Simulation summary

DFT (LDA) predicts that Sn2Zn2S2TeSe in Pm has a conduction-band effective mass of 0.18 m_e.
DFT-r2SCAN predicts that BeAu₂SiS₄ in I4̄ has a conduction-band effective mass of 0.22 m_e.